Calculated properties

Crystal  Space group  Case  Functional  Remark  Result
cubic Y2O3  Ia-3, No. 206  silicon-on-yttrium substitution (Si_Y), ground-state configuration in each charge state  DD-r2SCAN  not checked against measurements  transition level above valence band (+1/-1) 5.51 eV; pressure coefficient of the transition level's height above the valence band (+1/-1) 37 meV/GPa; pressure coefficient of the transition level's depth below the conduction band (+1/-1) -8 meV/GPa
bixbyite In2O3  Ia-3, No. 206  fluorine interstitial (F_i)  DFT-HSE06  a lower state may be missing; this method missed its lab check on levels  zero phonon line (electron capture at charge 0) 1.75 eV; relaxation energy (electron capture at charge 0) 1.66 eV; mean phonon energy (electron capture at charge 0) 43 meV; lower bound on the Huang Rhys factor (electron capture at charge 0) 38.4; classical barrier to nonradiative capture (electron capture at charge 0) 0.00 eV
SiC  P63mc, No. 186  one S atom replacing one Si atom at the (4,2)-type single Shockley SF on (0001), 6H polytype, Zhdanov notation read towards the Si face, charge state 0  PBEsol on r2SCAN geometries  not checked against measurements; a lower structure may be missing  segregation energy (on the site nearest the fault plane, negative if bound) -0.077 eV
2H-MoS2  P63/mmc, No. 194  boron interstitial (B_i)  r2SCAN+rVV10 with HSE06 band edges  a lower state may be missing  zero phonon line (hole capture at charge 0) 0.77 eV; relaxation energy (hole capture at charge 0) 0.84 eV
β-Si3N4(0001) surface with 6.0 OH/nm² and 6.0 NH/nm²  -  ordered monolayer of the silanetriol C18H40O3Si (O-H* + R-Si(OH)3 → O-Si(OH)2R* + H2O, R = octadecyl)  BEEF-vdW on rev-vdW-DF2 geometries  this kind of calculation missed its lab check; the silanes aren't cross-linked  packing density with the lowest energy per molecule (out of 2 and 4) 2.00 molecules/nm²
dissociation of [Pd(OH)3(H2O)]⁻ into [Pd(OH)4]²⁻ and H⁺ in water  -  -  DLPNO-CCSD(T)/CBS//B3LYP-D4 plus ωB97M-V/SMD solvation with no outer waters and a literature proton hydration energy  the same calculation in ωB97M-V/SMD missed its lab check; the method's mean absolute error on like measurements is 4.4 log units  pKa at 25 °C 15.0
H abstraction from adsorbed SiHOC(CF3)(CHC(CF3)(O)), giving SiOC(CF3)(CHC(CF3)(O))* + H*, on Ir(111)  -  -  harmonic transition-state theory on r2SCAN+rVV10//rev-vdW-DF2  the same calculation in rev-vdW-DF2 missed its lab check on barriers  log10 of the forward rate constant in s⁻¹ (200 °C) 10.4; log10 of the forward rate constant in s⁻¹ (300 °C) 10.9; log10 of the forward rate constant in s⁻¹ (400 °C) 11.3; log10 of the backward rate constant in s⁻¹ (300 °C, per site at unit coverages) 9.2
Hf0.5Zr0.5O2 in space group Pca2₁ (No. 29)  -  (001) film, +2% biaxial strain, Hf16Zr16O64 SQS cell, single domain, axis 1 = long axis, axis 3 ∥ P (fluorite reference)  DFT-PBEsol  not checked against measurements  elastic constant C44 82 GPa; elastic constant C55 71 GPa; elastic constant C66 105 GPa